Simulation summary

With r2SCAN-D4//ωB97X-D3(BJ), we obtain for the gas-phase dissociative ionization e⁻ + MgCp(SMe) → MgCp + SMe⁺ + 2 e⁻ (remark: not checked against measurements) a thermodynamic threshold energy at 0 K of 12.19 eV. With LAK on r2SCAN geometries, we obtain for β-Ga2O3 (C2/m) with H on 2.78% of the O sites (1.6×10²¹ cm⁻³) (periodic array of neutral dopants, site beside 3 Ga (1 of them tetrahedral), at the undoped r2SCAN lattice, site symmetry m, no spin-orbit coupling) (remark: not checked against measurements; another form is close in energy, and other methods may prefer it; the Fermi level is uncertain) an εF − εc of 1.040 eV. With rev-vdW-DF2, we obtain for an adlayer of (CH3)3CN on Al-terminated Al3Ta(110) (1.4 nm² cell) an electron work function at a surface coverage of 0.7 nm⁻² of 3.72 eV, an average net Bader charge on each adsorbate at 0.7 nm^-2 of -1.56 e, an electron work function at a surface coverage of 1.4 nm⁻² of 3.47 eV, an average net Bader charge on each adsorbate at 1.4 nm^-2 of -1.56 e, an electron work function at a surface coverage of 2.2 nm⁻² of 3.23 eV and an average net Bader charge on each adsorbate at 2.2 nm^-2 of -1.56 e. With RPBE on rescaled r2SCAN geometries, we obtain for a freestanding 1.3 nm thick membrane with (0001) surface orientation, made of tantalum mononitride (P-6m2) (9 atomic layers, both faces Ta-terminated, 300 K, current along [11-20]) (remark: not checked against measurements; functionals differ widely on its moments) a Sharvin conductance per unit width with EF shifted by -0.2 eV of 11.0 G₀/nm, a Sharvin conductance per unit width with EF shifted by -0.1 eV of 10.2 G₀/nm, a Sharvin conductance per unit width with EF shifted by +0.1 eV of 7.05 G₀/nm and a Sharvin conductance per unit width with EF shifted by +0.2 eV of 5.53 G₀/nm.